cubic BaNbO₃, P = 6 GPa | PW91 | density of states within about 0.2 eV of the Fermi energy: 0.243 states/eV per atom
Mn3CoSi4 (space group R3) | vdW-DF-cx | density of states within about 0.2 eV of the Fermi energy: 0.732 states/eV per atom | spin polarization near the Fermi level: -9.02 % | largest single-site spin moment (m_max): 0.488 Bohr magnetons
HfNbO4 (space group P-4m2) | MS2 | density of states within about 0.2 eV of the Fermi energy: 0.671 states/eV per atom
Sr₂Zr₂SSe₅ (space group Amm2) | GGA-PBE (remark: doubtful) | density of states within about 0.2 eV of the Fermi energy: 0.146 states/eV per atom
Re2S3Se, sheet | r²SCAN | density of states within about 0.2 eV of the Fermi energy: 0.246 states/eV per atom
WTe₂ (tungsten(IV) telluride), nanosheet | GGA-PBEsol | density of states within about 0.2 eV of the Fermi energy: 0.160 states/eV per atom
MnP-type palladium monogermanide (space group Pnma) | r²SCAN | density of states within about 0.2 eV of the Fermi energy: 0.235 states/eV per atom
Ge₂SiC (space group P3m1), P = 1 GPa | DFT-LDA | density of states within about 0.2 eV of the Fermi energy: 0.414 states/eV per atom | Fermi velocity averaged over the Fermi surface: 6.531 10⁵ m/s
Ni2In3 (space group P-3m1), at 6 GPa | DFT-LDA | density of states within about 0.2 eV of the Fermi energy: 0.305 states/eV per atom
Y₃TlP₄ (space group Pm-3m) | GGA-PBEsol | density of states within about 0.2 eV of the Fermi energy: 0.247 states/eV per atom
AlBP₂ (space group C2/m) | LAK | density of states within about 0.2 eV of the Fermi energy: 0.229 states/eV per atom
NbAg (space group Cmmm), on the lattice of MoAg | DFT-LDA | density of states within about 0.2 eV of the Fermi energy: 0.761 states/eV per atom | Fermi velocity averaged over the Fermi surface: 6.166 10⁵ m/s
InTaO₂ (space group R-3m) | GGA-PBEsol | density of states within about 0.2 eV of the Fermi energy: 0.436 states/eV per atom | Fermi velocity averaged over the Fermi surface: 6.124 10⁵ m/s
MoGeSi (space group I4mm), +2.4% biaxial strain in the (001) plane, other dimensions held | DFT-LDA (remark: doubtful: the average over energy may be far from the value at the Fermi level itself, and can even change the other way) | density of states within about 0.2 eV of the Fermi energy: 0.119 states/eV per atom
MnCoPt₃Pd₃ (space group P-4m2), -3.6% strain along the [001] axis, no transverse cell relaxation | GGA-PBE | density of states within about 0.2 eV of the Fermi energy: 1.153 states/eV per atom | spin polarization near the Fermi level: -25.74 % | largest single-site spin moment (m_max): 3.779 Bohr magnetons | energy difference ΔE with respect to the unstrained lattice: 16.21 meV per atom | applied uniaxial stress (σ > 0 for tension): -10.04 GPa
La₂Pt₃Pd₃ (space group P-4m2), -2% (100) biaxial strain | DFT-LDA (remark: doubtful) | density of states within about 0.2 eV of the Fermi energy: 0.413 states/eV per atom
cubic SrRuO3 (space group Pm-3m) | GGA-PBE | density of states within about 0.2 eV of the Fermi energy: 0.395 states/eV per atom | spin polarization near the Fermi level: -10.91 % | largest single-site spin moment (m_max): 1.475 Bohr magnetons; vs experiment: SrRuO3 (perovskite, Pnma): ordered moment = 1.4 μB (for Ru, neutron diffraction)
Mo2TiSe6 (space group P-3m1) | rev-vdW-DF2 | density of states within about 0.2 eV of the Fermi energy: 0.425 states/eV per atom
Hg4CBr4 (space group I4/mmm), on the lattice of Cd4CBr4 | DFT-LDA (remark: doubtful) | density of states within about 0.2 eV of the Fermi energy: 0.183 states/eV per atom
WMoGe2Si2 (space group Amm2) | GGA-PBEsol (remark: doubtful) | density of states within about 0.2 eV of the Fermi energy: 0.154 states/eV per atom
Ta₂VC₃ (space group P-6) | DFT-LDA | density of states within about 0.2 eV of the Fermi energy: 0.494 states/eV per atom
α-Sr2VO4 (space group I4/mmm), +0.75% biaxial strain in the (110) plane | SCAN | density of states within about 0.2 eV of the Fermi energy: 0.279 states/eV per atom | spin polarization near the Fermi level: 98.20 % | largest single-site spin moment (m_max): 0.994 Bohr magnetons
rhombohedral elemental antimony (space group R-3m), +1.2% (0001) biaxial strain | DFT-LDA (remark: doubtful: the k-mesh, or the interpolation on it, may be too coarse) | density of states within about 0.2 eV of the Fermi energy: 0.079 states/eV per atom
AgPbAs (space group P4₂/mmc), P = 6 GPa | r2SCAN+SOC | density of states within about 0.2 eV of the Fermi energy: 0.250 states/eV per atom